DFT results

Formula  Space group  Case  Functional  Result
monoclinic hafnium oxide  P2_1/c  lithium interstitial defect paired with a lutetium dopant on a hafnium site, charge +1, spin 1/2, about C1 symmetry, nucleus: O with 3 Hf at 2.06 to 2.14 Å, 2.65 Å from the atom with the most spin  HSE06  isotropic part of the ¹⁷O hyperfine tensor -6.52 MHz; A_dip(¹⁷O) (A∥ = A_iso + 2A_dip) -9.70 MHz; ¹⁷O quadrupolar coupling constant C_Q 0.78 MHz; EFG asymmetry parameter η 0.67; Voronoi spin population of the atom 0.054 electrons; s-orbital spin population in the atom's PAW sphere 0.001 electrons
baddeleyite (zirconia)  -  calcium dopant on a zirconium site paired with a carbon dopant on an oxygen site, charge -1, spin 1/2, on the O site with 3 Zr at a mean 2.09 Å, about C1 symmetry, nucleus: O with 1 C at 1.44 Å and 3 Zr at 2.22 to 2.25 Å, 1.44 Å from the atom with the most spin  DD-PBE0 on HSE06 geometries  isotropic part of the ¹⁷O hyperfine tensor -9.33 MHz; A_dip(¹⁷O) (A∥ = A_iso + 2A_dip) -12.3 MHz; ¹⁷O quadrupolar coupling constant C_Q -6.76 MHz; Voronoi spin population of the atom 0.076 electrons